Crystal	Symmetry	System	Method	Remark	Result	experiment
(010)-oriented In₃Ga₂P₄As surface	No. 44	4.1 Å film	DFT-r2SCAN	-	ionisation energy 5.20 eV	-
ZrTiAl₂Sb₂	No. 22	neutral titanium-site vacancy (V(Ti)), 36-atom cell	DFT-PBE	-	average outward relaxation of the first-neighbor shell around the defect 0.005 Å; maximum host-atom displacement 0.111 Å	-
(112̄0)-oriented In₂NAs surface	No. 160	3.9 Å film	DFT-r2SCAN	-	CBM depth below vacuum 3.82 eV	-
WMo2C3	P-6m2	Hf substituting for W, 1 in 4	DFT (LDA)	-	density of electronic states g(E) within roughly 0.4 eV on either side of the Fermi level 0.287 states/eV per atom	-
LuAsO₄ (lutetium arsenate)	No. 141	neutral lutetium-site vacancy (V(Lu)), 48-atom cell, from the pure elements	DFT-r2SCAN	-	E_f 17.38 eV	-
Zr2CN	R-3m	Se substituting for N, 1 in 7	DFT-r2SCAN	-	energy of substitution 3.38 eV	-
NbBSi₂	No. 160	-	PET-OMat-S (machine-learned potential)	doubtful: it relaxed to a cell whose proportions differ from the given one's by over 8%	volume 13.8 Å³/atom	-
(010)-oriented brookite titanium dioxide surface	-	9.3 Å film	DFT-HSE06	-	ionisation energy 9.06 eV	TiO2 (phase not stated): ionisation energy = 7.3 eV
B2 CaTl	-	hafnium substituting for calcium (Hf(Ca)), 3.12% Hf	r2SCAN+D3(BJ)	-	density of electronic states g(E) within roughly 0.4 eV on either side of the Fermi level 0.472 states/eV per atom	-
Si₄Ge₃C	No. 215	neutral carbon on the silicon site (C(Si)), 32-atom cell	PW91	-	density of electronic states g(E) within roughly 0.4 eV on either side of the Fermi level 0.112 states/eV per atom	-
TiPtSi₂	No. 31	-	DFT (LDA)	-	density of electronic states g(E) within roughly 0.2 eV on either side of the Fermi level 0.381 states/eV per atom	-
SnSiGe₂S₄Se₄	No. 6	-	PBE+D3(BJ)	-	density of electronic states g(E) within roughly 0.4 eV on either side of the Fermi level 0.157 states/eV per atom; Hill shear modulus 22.29 GPa; E_VRH 56.07 GPa; maximum phonon frequency at Γ (simulation cell) 433.6 cm^-1; ΔE_mix vs. P21/m SnGeS₂Se₂ and P21/m SiGeS₂Se₂ 17.14 meV atom⁻¹; polycrystalline Poisson's ratio ν (Hill average) 0.258	-
(100)-oriented LaCu₂Sn₂ surface	No. 129	9.0 Å film	DFT (LDA)	-	work function Φ 4.32 eV	-
NbWSe₃Te	No. 6	arsenic substituting for tellurium (As(Te)) (next to 3 W), 1 in 4	PBE+D3(BJ)	-	lattice constant a 5.876 Å; b-axis lattice constant 3.354 Å; unit-cell edge length c 12.91 Å; average bond length at the dopant site (3 nearest neighbors) 2.565 Å; atomic volume change ΔΩ/Ω0 -1.920 %	-
(001)-oriented orthorhombic CsAgCl₂ surface	-	5.8 Å film	PBE+D4	doubtful: it includes the strain energy of another functional's geometry	γ_surf 0.21 J m⁻²	-
GeSi₂N₄	No. 6	neutral nitrogen-site vacancy (V(N)) (site 7 of 8), 28-atom cell	DFT-HSE06	-	calculated largest eigenvalue gap in the neighborhood of the Fermi level 1.779 eV; calculated HOMO-LUMO gap 0.000 eV	-